Simulation summary

- Co in Fm-3m, cubic, kink in the [011]-directed step bounding the (100) terrace, calculated on vicinal (11 -2 1) with 9.0 Å wide terraces and a kink–kink distance of 7.3 Å, no reconstruction: LDA on rescaled PBEsol geometries (remark: the same calculation in r2SCAN+rVV10 missed its lab check) kink energy 210 meV, estimated mean kink–kink distance for noninteracting thermal kinks at T = 25 °C 430 nm, estimated mean kink–kink distance for noninteracting thermal kinks at T = 200 °C 21 nm, estimated mean kink–kink distance for noninteracting thermal kinks at T = 400 °C 4.8 nm
- Rh in Fm-3m, cubic, kink in a densely packed, square-faceted step of type A on the (111) facet, from the unreconstructed (15 13 23) vicinal surface, kink spacing 12.0 Å, terrace width 8.7 Å: r²SCAN+rVV10 on rescaled PBEsol geometries (remark: this method missed its lab check; not converged with the slab's thickness or the k-mesh) kink energy 217 meV, estimated mean kink–kink distance for noninteracting thermal kinks at T = 25 °C 630 nm, estimated mean kink–kink distance for noninteracting thermal kinks at T = 200 °C 28 nm, estimated mean kink–kink distance for noninteracting thermal kinks at T = 400 °C 5.9 nm
- Ta in Im-3m, kink in the step along [1-11] on the (110) surface, unreconstructed, from the vicinal (17 14 -5) and (15 10 -3) surfaces with kinks 12.3 and 10.4 Å apart and terraces 9.6 and 9.1 Å wide, mean of its two sorts of kink: RPBE on rescaled PBEsol geometries (remark: the same calculation in r2SCAN+rVV10 missed its lab check; not converged with the slab's thickness or the k-mesh) kink energy 94 meV, estimated mean kink–kink distance for noninteracting thermal kinks at T = 25 °C 5.8 nm, estimated mean kink–kink distance for noninteracting thermal kinks at T = 200 °C 1.7 nm, estimated mean kink–kink distance for noninteracting thermal kinks at T = 400 °C 1.0 nm
- Al in Fm-3m, kink in the step along [011] on the (100) surface, unreconstructed, from the vicinal (11 -2 1) surface with kinks 8.5 Å apart and terraces 10.4 Å wide: r²SCAN+rVV10 on rescaled PBEsol geometries (remark: this method missed its lab check; not converged with the slab's thickness or the k-mesh) kink energy 119 meV, estimated mean kink–kink distance for noninteracting thermal kinks at T = 25 °C 15 nm, estimated mean kink–kink distance for noninteracting thermal kinks at T = 200 °C 2.9 nm, estimated mean kink–kink distance for noninteracting thermal kinks at T = 400 °C 1.4 nm